| compound | space group | case | method | result | experiment |
|---|---|---|---|---|---|
| cubic BiSn | Fm-3m | -1% strain applied along the [110] axis | PBE | mass density 8.431 g/cm³; average distance from each atom to its closest neighbor 3.183 Å; shortest center-to-vertex distance in the Sn coordination polyhedron 3.183 Å; first-shell Sn bond distance (max.) 3.186 Å; avg. transverse strain εT 0.434 % | - |
| tetragonal Ag2In2SnSb | P-4m2 | - | PBEsol | mass density 7.767 g/cm³; average distance from each atom to its closest neighbor 2.872 Å; unit-cell edge length a 4.707 Å; lattice constant c 6.618 Å; ⟨d⟩ from the Ag site to its 8 NNs 2.877 Å | - |
| orthorhombic ScAuZn | Cmcm | - | PBEsol | mass density 9.688 g/cm³; average distance from each atom to its closest neighbor 2.731 Å; unit-cell edge length a 4.382 Å; b-axis length 9.032 Å; lattice constant c 5.323 Å; ⟨d⟩ from the Au site to its 11 NNs 2.869 Å | - |
| rhombohedral MgZnGe2O6 | R3 | - | PBE | mass density 5.378 g/cm³; average distance from each atom to its closest neighbor 1.927 Å; unit-cell edge length a 5.025 Å; lattice constant c 14.02 Å; ⟨d⟩ from the Ge site to its 6 NNs 1.933 Å | - |
| bazirite (barium zirconium silicate) | - | - | PBE | mass density 3.676 g/cm³; average distance from each atom to its closest neighbor 1.752 Å; unit-cell edge length a 6.852 Å; lattice constant c 10.15 Å; ⟨d⟩ from the Zr site to its 6 NNs 2.102 Å | density 3.82 g/cm³ (bazirite), a = 6.755, c = 9.98 Å (benitoite structure, X-ray powder diffraction) |
| trigonal TiSn3Te8 | P-3m1 | - | PBE+D3(BJ) | mass density 6.764 g/cm³; average distance from each atom to its closest neighbor 2.932 Å; unit-cell edge length a 4.030 Å; lattice constant c 24.87 Å; ⟨d⟩ from the Te site to its 3 NNs 2.936 Å | - |
| TaZrSe3Te | P3m1 | - | rev-vdW-DF2 | mass density 7.073 g/cm³; average distance from each atom to its closest neighbor 2.692 Å; unit-cell edge length a 3.620 Å; lattice constant c 13.17 Å; ⟨d⟩ from the Zr site to its 6 NNs 2.699 Å | - |
| rhombohedral SbSc3O6 | R3 | - | PBEsol | mass density 4.763 g/cm³; average distance from each atom to its closest neighbor 2.089 Å; unit-cell edge length a 5.485 Å; lattice constant c 14.15 Å; ⟨d⟩ from the Sc site to its 6 NNs 2.127 Å | - |
| Cd2SnSiN4 | Pc | - | PBE | mass density 6.319 g/cm³; average distance from each atom to its closest neighbor 1.964 Å; unit-cell edge length a 5.572 Å; b-axis length 7.054 Å; lattice constant c 5.718 Å; ∠(a, c) of the conventional cell 90.02 deg | - |
| tetragonal NaBiHf2O6 | P4mm | - | PBE | mass density 7.978 g/cm³; average distance from each atom to its closest neighbor 2.117 Å; unit-cell edge length a 5.828 Å; lattice constant c 4.197 Å; d_avg (Hf site to first-shell neighbours) 1.970 Å | - |
| TaW2CN2 | P3m1 | - | PBE | mass density 15.28 g/cm³; average distance from each atom to its closest neighbor 2.194 Å; unit-cell edge length a 2.927 Å; lattice constant c 8.623 Å; ⟨d⟩ from the W site to its 6 NNs 2.196 Å | - |
| hexagonal HgGaS2 | P-6m2 | - | PBE+D3(BJ) | mass density 5.542 g/cm³; average distance from each atom to its closest neighbor 2.438 Å; unit-cell edge length a 4.019 Å; lattice constant c 14.32 Å | - |
| tetragonal Nb6PtPd | P4/mmm | - | PBE | mass density 10.30 g/cm³; average distance from each atom to its closest neighbor 2.826 Å; unit-cell edge length a 4.495 Å; lattice constant c 6.852 Å; ⟨d⟩ from the Nb site to its 14 NNs 3.012 Å | - |
| trigonal MgCd3O4 | P3m1 | - | PBEsol | mass density 5.858 g/cm³; average distance from each atom to its closest neighbor 2.104 Å; unit-cell edge length a 3.499 Å; lattice constant c 11.38 Å; ⟨d⟩ from the Cd site to its 4 NNs 2.173 Å | - |
| tetragonal V3PdCu3In | P4mm | - | PBEsol | mass density 8.634 g/cm³; average distance from each atom to its closest neighbor 2.588 Å; unit-cell edge length a 3.847 Å; lattice constant c 7.340 Å; ⟨d⟩ from the In site to its 12 NNs 2.720 Å | - |
| rhombohedral GeCr2SiSe6 | R3 | - | rVV10 | mass density 4.921 g/cm³; average distance from each atom to its closest neighbor 2.412 Å; unit-cell edge length a 6.384 Å; lattice constant c 19.46 Å; ⟨d⟩ from the Se site to its 3 NNs 2.534 Å | - |